First-principles data

diamond (carbon), lithium at an interstitial site, neutral charge state, 1 unpaired electron, defect concentration 1 × 10²⁰ cm⁻³, T = 300 K, RTA by r2SCAN + T-matrix and Boltzmann transport (remark: this method missed its lab check; leaves out scattering by the defect's spin or reorientation) → phonon frequency f_50 at 50% of the accumulated κ_ph 7.3 THz, cutoff phonon mean free path for 50% accumulation of κ_lat 1300 nm
α-aluminium oxide, carbon substituting for oxygen, charge q = 0, 2S = 2, n_def = 1×10²⁰ cm⁻³, T = 300 K, BTE-RTA by HSE06 (partly with r2SCAN force constants) + T-matrix and Boltzmann transport (remark: the same calculation in r2SCAN missed its lab check; leaves out scattering by the defect's spin or reorientation) → phonon frequency f_50 at 50% of the accumulated κ_ph 4.7 THz, cutoff phonon mean free path for 50% accumulation of κ_lat 53 nm
MgO (space group Fm-3m), interstitial Fe, charge +3, 5 unpaired electrons, no free-carrier scattering, 1e20 defects/cm³, 300 K, relaxation-time approximation by PBEsol (partly with r2SCAN force constants) + T-matrix and Boltzmann transport (remark: the same calculation in r2SCAN missed its lab check on dopants that give free carriers; the defect's scattering is probably a little low; leaves out scattering by the defect's spin or reorientation) → phonon frequency f_50 at 50% of the accumulated κ_ph 6.1 THz, cutoff phonon mean free path for 50% accumulation of κ_lat 18 nm
monoclinic zirconium oxide (space group P21/c, No. 14), germanium substituting for zirconium, 1e20 neutral defects per cm³ at 300 K, in the relaxation time approximation by PBEsol (partly with r2SCAN force constants) + T-matrix and Boltzmann transport (remark: the same calculation in r2SCAN missed its lab check; the host's anharmonic force constants fit less well than usual) → phonon frequency f_50 at 50% of the accumulated κ_ph 2.7 THz, cutoff phonon mean free path for 50% accumulation of κ_lat 27 nm
wurtzite zinc(II) oxide (space group P63mc, No. 186), silver substituting for zinc, defects of charge -1 at 1×10²⁰ cm⁻³, 300 K, single-mode relaxation time approximation, no scattering by free electrons or holes by HSE06 (partly with r2SCAN force constants) + T-matrix and Boltzmann transport (remark: the same calculation in r2SCAN missed its lab check on dopants that give free carriers; the defect's scattering is probably a little low) → phonon frequency f_50 at 50% of the accumulated κ_ph 2.4 THz, cutoff phonon mean free path for 50% accumulation of κ_lat 51 nm
zinc-blende Ge0.5Si0.5 (space group F-43m, No. 216), iridium substituting for germanium, ordered model, q = 0, 1 unpaired electron(s), 1×10²⁰ cm⁻³ defects, T = 300 K, RTA by HSE06 (partly with r2SCAN force constants) + T-matrix and Boltzmann transport (remark: the same calculation in r2SCAN missed its lab check; leaves out scattering by the defect's spin or reorientation; from a small supercell, whose images affect the defect strongly; the real, disordered material conducts heat much less well) → phonon frequency f_50 at 50% of the accumulated κ_ph 2.8 THz, cutoff phonon mean free path for 50% accumulation of κ_lat 72 nm
indium gallium zinc oxide (space group R3m, No. 160), gold substituting for indium, RTA, T = 300 K, defect concentration 1×10²⁰ cm⁻³, charge state 0, ordered model by r2SCAN + T-matrix and Boltzmann transport (remark: this method missed its lab check; the real, disordered material conducts heat much less well) → phonon frequency f_50 at 50% of the accumulated κ_ph 1.6 THz, cutoff phonon mean free path for 50% accumulation of κ_lat 200 nm
monoclinic gallia, nickel substituting for gallium, BTE-RTA at 300 K, defect density 1e20 cm⁻³, oct. Ga site, defect charge +1, no ph-e scattering by r2SCAN + T-matrix and Boltzmann transport (remark: this method missed its lab check on dopants that give free carriers; the defect's scattering is probably a little low; the change in the bonds probably reaches beyond the atoms calculated) → phonon frequency f_50 at 50% of the accumulated κ_ph 2.2 THz, cutoff phonon mean free path for 50% accumulation of κ_lat 85 nm
ZB gallium(III) arsenide, zinc at an interstitial site, defect charge +1, spin moment 1 μ_B, 1×10²⁰ defects per cm³, 300 K, BTE-RTA, phonon-electron scattering not included by PBEsol (partly with r2SCAN force constants) + T-matrix and Boltzmann transport (remark: the same calculation in r2SCAN missed its lab check on dopants that give free carriers; the defect's scattering is probably a little low; leaves out scattering by the defect's spin or reorientation; from a small supercell, whose images affect the defect strongly) → phonon frequency f_50 at 50% of the accumulated κ_ph 1.2 THz, cutoff phonon mean free path for 50% accumulation of κ_lat 220 nm
m-hafnium dioxide, phosphorus substituting for oxygen, O(3-fold) site, -1 charge state, off-centre P relaxation, no phonon scattering by free carriers, defect density 1×10²⁰ cm⁻³, 300 K, single-mode RTA by r2SCAN + T-matrix and Boltzmann transport (remark: this method missed its lab check on dopants that give free carriers; the defect's scattering is probably a little low; the host's anharmonic force constants fit less well than usual) → phonon frequency f_50 at 50% of the accumulated κ_ph 2.1 THz, cutoff phonon mean free path for 50% accumulation of κ_lat 35 nm